{"formula": "Li2GeO3(100)", "sg": "No. 36", "xc": "r2SCAN meta-GGA", "ionization potential [eV]": 6.5}
{"formula": "Ba2Bi2O2Te3(20-1)", "sg": "No. 12", "xc": "r2SCAN meta-GGA", "ionization potential [eV]": 5.1}
{"formula": "SbO(AsO4)", "sg": "No. 19", "case": "(001) surface", "xc": "r2SCAN meta-GGA", "ionization potential [eV]": 8.6}
{"formula": "Ag2HgSiSe4(001)", "sg": "No. 121", "xc": "r2SCAN meta-GGA", "ionization potential [eV]": 5.1}
{"formula": "Sr3Fe2O5(001)", "sg": "No. 71", "xc": "r2SCAN meta-GGA", "ionization potential [eV]": 2.2}
{"formula": "NiTeO4", "sg": "P2/c", "case": "(11-1) surface", "xc": "r2SCAN meta-GGA", "ionization potential [eV]": 7.1}
{"formula": "YInSe3(010)", "sg": "No. 36", "xc": "r²SCAN+rVV10", "ionization potential [eV]": 6.5}
{"formula": "Zn3BeS4(102)", "sg": "No. 121", "xc": "r²SCAN+rVV10", "ionization potential [eV]": 6.5}